| crystal | space group | system | method | result |
|---|---|---|---|---|
| cubic Rh2TaMg | Fm-3m | - | PBEsol | energy of formation -0.53 eV per atom |
| trigonal K2SrS2 | P-3m1 | - | r²SCAN+rVV10 | energy of formation -1.69 eV per atom |
| Sr2Ag | Pnnm | - | HSE06 | lowest optical phonon at the zone centre (negative if imaginary) 40.06 cm⁻¹ |
| monoclinic Pb2CuAs3 | Cc | +3% biaxial strain in the (010) plane | HSE06 | calculated band gap 0.00 eV |
| CsInBr3 | Imm2 | -1.5% biaxial strain in the (001) plane | PBEsol | energy relative to the unstrained cell 1.203 meV/atom; mean in-plane stress, positive in tension -0.310 GPa |
| tetragonal CuKF2 | I-42d | - | PET-MAD-S 1.6+D3(BJ) (machine-learned potential) | lowest optical phonon at the zone centre (negative if imaginary) -168.4 cm⁻¹ |
| rhombohedral RhRb2CsF6 | R-3 | - | r2SCAN | elastic constant C44 6.30 GPa; highest zone-centre vibration of the computed cell 520.8 cm⁻¹; energy of mixing from Cs3RhF6 and Rb3RhF6 in the R-3 structure 20.11 meV/atom; Poisson's ratio (Hill average) 0.408; longitudinal speed of sound in a polycrystal 3.022 km/s; transverse speed of sound in a polycrystal 1.192 km/s |
| orthorhombic VTi2Si3 | Amm2 | at 12 GPa | r2SCAN | calculated band gap 0.00 eV |
| cubic Ca2Ge | - | +0.75% biaxial strain in the (001) plane | r2SCAN | calculated band gap 0.81 eV |
| Mg4GeSe3S2 | Cm | - | PET-OMAD-S (machine-learned potential) | transverse speed of sound in a polycrystal 3.276 km/s; elastic Debye temperature 402.0 K |
| monoclinic MgSrBaB2S6 | Cm | -2% biaxial strain in the (100) plane | r²SCAN+D3(BJ)-ATM | calculated band gap 1.94 eV |
| rhombohedral Y2SbTe | R3m | - | PET-MAD-S 1.6 (machine-learned potential) | energy of formation -1.47 eV per atom |
| BaIr2Ru | R3m | - | PBEsol+DMFT | largest lasting moment of a d shell in the paramagnet 0.321 μB; largest instantaneous moment of a d shell 1.575 μB; mass enhancement of the quasiparticles 1.161 |
| rhombohedral PtTe | R-3m | -1.2% uniaxial strain along [1-100] | r²SCAN+D3(BJ) | lowest optical phonon at the zone centre (negative if imaginary) 88.69 cm⁻¹ |
| trigonal Al2GaN2P | P3m1 | -2.25% uniaxial strain along [11-20] | r²SCAN-L | density of states within about 0.2 eV of the Fermi level 0.067 states/eV per atom |
| Ca2SiF8 | C2/m | - | PBEsol | elastic Debye temperature 411.2 K |